First-principles data

According to r²SCAN+rVV10, Tl2AgNbS4 in Fddd has an electrons per atom (filled shells, Tl 6s) of 1.9, a band centre from the valence band top (filled shells, Tl 6s) of -4.07 eV, an electrons per atom (filled shells, Tl 6p) of 0.9, an electrons per atom (filled shells, Ag 4d) of 9.7, a band centre from the valence band top (filled shells, Ag 4d) of -3.57 eV and an electrons per atom (filled shells, Nb 4d) of 4.0. At the r2SCAN meta-GGA level, Cu2Au2Zn in C2/m shows a colour CIELAB (L*) of 86, a colour CIELAB (a*) of 6, a colour CIELAB (b*) of 19 and a colour CIELAB (C*) of 20.